NeP$_{2}$ [P6$_{3}$/mmc] by HSE06 => calculated E$_{g}$ 2.62 eV
CaMgGe [Pnma] by HSE06 => calculated E$_{g}$ 0.30 eV
MgZnC [F$\bar{4}$3m] by HSE06 => calculated E$_{g}$ 1.46 eV
tetragonal perovskite SZO by HSE06 => calculated E$_{g}$ 5.22 eV